According to r2SCAN+rVV10, Hf3TiS8 (R-3m) has a cohesive energy with spin-orbit coupling of 5.74 eV/atom.

At the DFT (r2SCAN) level, orthorhombic Ca₃TaN₃ (Cmcm) shows a cohesive energy with spin-orbit coupling of 5.27 eV/atom.

At the DFT (r2SCAN) level, CaPtP2O7 (Imma) shows a cohesive energy with spin-orbit coupling of 5.39 eV/atom.

At the r2SCAN+rVV10 level, trigonal KLiPtCl₆ (P312) shows a cohesive energy with spin-orbit coupling of 3.14 eV/atom.